Simulation summary

compound; symmetry; case; theory; remark; result
adlayer of cod on Al/Cu-terminated θ-CuAl2(101); -; 1.41 nm² cell, cod: 1,5-cyclooctadiene; rev-vdW-DF2; -; "φ (coverage 0.7 nm⁻²) 4.29 eV; Δq_Bader per adsorbate (mean, negative for electron gain) at 0.7 nm⁻² -0.65 e; φ (coverage 1.4 nm⁻²) 4.31 eV; Δq_Bader per adsorbate (mean, negative for electron gain) at 1.4 nm⁻² -0.99 e; φ (coverage 2.1 nm⁻²) 4.19 eV; Δq_Bader per adsorbate (mean, negative for electron gain) at 2.1 nm⁻² -0.74 e"
Al-terminated D023-ZrAl3(110) covered by a CN adlayer; -; 1.47 nm² cell; rev-vdW-DF2; the surface itself rearranges; "φ (coverage 4.1 nm⁻²) 4.65 eV; φ (coverage 6.8 nm⁻²) 4.63 eV; φ (coverage 8.2 nm⁻²) 4.71 eV"
TiSi2; Cmcm; freestanding 0.8-nm-thick (110)-oriented thin film, 14 atomic layers, both faces Si-terminated and cut 0.40 Å above the next Si layer; r²SCAN; this method missed its lab check on elements' work functions; work function 5.14 eV
CoSi; P213; freestanding 0.66-nm-thick (100)-oriented thin film, 12 atomic layers, both faces Co/Si-terminated and cut 0.87 Å above the next Co/Si layer, with 5.2 Cl atoms/nm² adsorbed in an ordered layer on the top face; RPBE on rescaled r2SCAN geometries; this method missed its lab check on elements' work functions; average work function of the top and bottom surfaces 4.78 eV
adlayer of Cp on Ir(100); -; 1.19 nm² cell; rev-vdW-DF2; -; "φ (coverage 0.8 nm⁻²) 4.92 eV; Δq_Bader per adsorbate (mean, negative for electron gain) at 0.8 nm⁻² -0.12 e; φ (coverage 1.7 nm⁻²) 4.30 eV; Δq_Bader per adsorbate (mean, negative for electron gain) at 1.7 nm⁻² -0.20 e; φ (coverage 2.5 nm⁻²) 3.93 eV; Δq_Bader per adsorbate (mean, negative for electron gain) at 2.5 nm⁻² -0.28 e"
Al3Ir; P63/mmc; freestanding 1.16-nm-thick (0001)-oriented thin film, 9 atomic layers, both faces Al-terminated and cut 1.32 Å above the next Al/Ir layer; RPBE on rescaled r2SCAN geometries; this method missed its lab check on elements' work functions; work function 3.71 eV
NH2 adsorbed on Al/Ru-terminated RuAl(110); -; 1.01 nm² cell; rev-vdW-DF2; -; "φ (coverage 1.0 nm⁻²) 4.53 eV; Δq_Bader per adsorbate (mean, negative for electron gain) at 1.0 nm⁻² -0.35 e; φ (coverage 3.9 nm⁻²) 3.67 eV; Δq_Bader per adsorbate (mean, negative for electron gain) at 3.9 nm⁻² -0.50 e; φ (coverage 5.9 nm⁻²) 3.11 eV; Δq_Bader per adsorbate (mean, negative for electron gain) at 5.9 nm⁻² -0.47 e"
an adlayer of tmeda on Al-terminated Ni2Al3(10-11); -; 1.93 nm² cell, tmeda: tetramethylethylenediamine; rev-vdW-DF2; -; "φ (coverage 2.1 nm⁻²) 2.05 eV; Δq_Bader per adsorbate (mean, negative for electron gain) at 2.1 nm⁻² -0.25 e"
Ru; P63/mmc; freestanding 2.99-nm-thick (0001)-oriented thin film, 14 atomic layers, with 7.9 F atoms/nm² adsorbed in an ordered layer on the top face; PBEsol on rescaled r2SCAN geometries; this method missed its lab check on elements' work functions; average work function of the top and bottom surfaces 5.70 eV
S adsorbed on clean W(110), coverage 14.2 nm⁻²; -; 0.85 nm² cell; RPBE//r2SCAN+rVV10; "a rebuilt layer, which a real surface needn't reach; r2SCAN+rVV10 missed its lab check on level shifts"; "work function 6.18 eV; ΔΦ relative to the unmodified surface 1.53 eV"
Co; P63/mmc; freestanding 1.1-nm-thick (11-20)-oriented thin film, 9 atomic layers; r2SCAN on rescaled PBEsol geometries; this method missed its lab check on elements' work functions; work function 4.50 eV
WC; P-6m2; freestanding 0.71-nm-thick (0001)-oriented thin film, 5 atomic layers, both faces W-terminated, with 6.8 F atoms/nm² adsorbed in an ordered layer on the top face; RPBE on rescaled r2SCAN geometries; this method missed its lab check on elements' work functions; average work function of the top and bottom surfaces 4.35 eV
Cl adsorbed on clean Ta(110), coverage 19.6 nm⁻²; -; 0.92 nm² cell; r2SCAN+rVV10; "a rebuilt layer, which a real surface needn't reach; this method missed its lab check on level shifts"; "work function 4.93 eV; ΔΦ relative to the unmodified surface -0.01 eV"
VSi2; P6222; free-standing 1.9 nm thick (0001) film, 9 atomic layers; RPBE on rescaled r2SCAN geometries; this method missed its lab check on elements' work functions; work function 3.97 eV
an adlayer of Al(CH3) on Rh(100); -; 1.16 nm² cell; rev-vdW-DF2; "at best metastable in rev-vdW-DF2; a forced packing, past saturation"; "φ (coverage 11.2 nm⁻²) 4.73 eV; Δq_Bader per adsorbate (mean, negative for electron gain) at 11.2 nm⁻² 1.30 e; φ (coverage 12.0 nm⁻²) 4.24 eV; Δq_Bader per adsorbate (mean, negative for electron gain) at 12.0 nm⁻² 1.32 e"
Pt; Fm-3m; freestanding 0.68-nm-thick (111)-oriented thin film, 3 atomic layers, with 7.5 N atoms/nm² adsorbed in an ordered layer on the top face; GGA-PBEsol; "this method missed its lab check on elements' work functions; the adsorbed layer is unstable against desorbing as molecules"; average work function of the top and bottom surfaces 6.12 eV
NiAl; Pm-3m; free-standing 1.92 nm diameter [111] nanowire, 122 atoms per repeat, as Al61Ni61; r²SCAN; this method missed its lab check on elements' work functions; work function 4.76 eV
Mo; Im-3m; freestanding 1.18-nm-thick (111)-oriented thin film, 13 atomic layers, with 5.8 F atoms/nm² adsorbed in an ordered layer on the top face; RPBE on rescaled r2SCAN geometries; this method missed its lab check on elements' work functions; average work function of the top and bottom surfaces 4.15 eV
TaN; Fm-3m; free-standing [100] nanowire (d = 0.61 nm), 12 atoms per repeat, as Ta6N6; r²SCAN; "this method missed its lab check on elements' work functions; partly reconstructed from the ideal cut"; work function 3.30 eV
initially bare Al(100), after adsorbing 9.4 Br per nm²; -; 1.27 nm² cell; r2SCAN+rVV10; "a rebuilt layer, which a real surface needn't reach; this method missed its lab check on level shifts"; "work function 5.43 eV; ΔΦ relative to the unmodified surface 1.01 eV"
initially bare Cu(100), after adsorbing 7.9 F per nm²; -; 1.01 nm² cell; r2SCAN+rVV10; this method missed its lab check on level shifts; "work function 6.81 eV; ΔΦ relative to the unmodified surface 2.21 eV"
Nb3Al; Pm-3n; free-standing [111] nanowire (d = 0.77 nm), 24 atoms per repeat, as Al6Nb18; PBEsol on rescaled r2SCAN geometries; this method missed its lab check on elements' work functions; work function 3.63 eV
IrSi; Pnma; freestanding 1.26-nm-thick (001)-oriented thin film, 16 atomic layers, both faces Si-terminated and cut 0.89 Å above the next Ir layer; PBEsol on rescaled r2SCAN geometries; this method missed its lab check on elements' work functions; work function 4.86 eV
Br adsorbed on clean Pd(111), coverage 3.8 nm⁻²; -; 0.79 nm² cell; RPBE//r2SCAN+rVV10; "its electronic state is in doubt; r2SCAN+rVV10 missed its lab check on level shifts; r2SCAN+rVV10's magnetism here may be an artefact"; "work function 5.01 eV; ΔΦ relative to the unmodified surface -0.01 eV"
TaSi2; P6222; free-standing 1.2 nm thick (10-10) film, 17 atomic layers, both faces Si-terminated and cut 0.66 Å above the next Si layer; r²SCAN; this method missed its lab check on elements' work functions; work function 4.51 eV
ScAl; Pm-3m; free-standing 3.1 nm thick (110) film, 13 atomic layers; r²SCAN; this method missed its lab check on elements' work functions; work function 3.64 eV
HfN; Fm-3m; free-standing 2.25 nm thick (100) film, 10 atomic layers; r²SCAN; this method missed its lab check on elements' work functions; work function 2.11 eV
initially bare NiSi(010), in the setting Pnma, whose b is the shortest axis, after adsorbing 10.6 N per nm²; -; 1.13 nm² cell; r2SCAN+rVV10; "a rebuilt layer, which a real surface needn't reach; the starting surface has a lower form"; "work function 4.67 eV; ΔΦ relative to the unmodified surface -0.11 eV"
Os; P63/mmc; freestanding 0.65-nm-thick (0001)-oriented thin film, 3 atomic layers, with 7.7 Cl atoms/nm² adsorbed in an ordered layer on the top face; RPBE on rescaled r2SCAN geometries; this method missed its lab check on elements' work functions; average work function of the top and bottom surfaces 5.19 eV
RhSi; Pnma; free-standing 0.61 nm diameter [100] nanowire, 12 atoms per repeat, as Rh6Si6; PBEsol on rescaled r2SCAN geometries; this method missed its lab check on elements' work functions; work function 4.69 eV
Os2Al3; I4/mmm; free-standing [100] nanowire (d = 0.75 nm), 10 atoms per repeat, as Al6Os4; r²SCAN; "this method missed its lab check on elements' work functions; magnetic here, unlike the bulk, perhaps spuriously"; work function 4.32 eV
initially bare ZrN(100), after adsorbing 9.5 Br per nm²; -; 0.84 nm² cell; r2SCAN+rVV10; -; "work function 5.55 eV; ΔΦ relative to the unmodified surface 3.26 eV"